A Ru interstitial defect in monoclinic HfO$_{2}$ (charge +1, spin 1/2, about Ci symmetry, nucleus: Ru with 4 O at 2.06 to 2.07 Å and 2 Hf at 2.52 Å, part of the defect and with the most spin) was studied in r²SCAN on HSE06 geometries (remark: transition-metal guests' couplings missed their lab check; the orbital term is left out, and may be large), where its isotropic ¹⁰¹Ru hyperfine coupling a equals -131 MHz and its axial ¹⁰¹Ru hyperfine coupling b (A∥ = a + 2b) equals -21.6 MHz.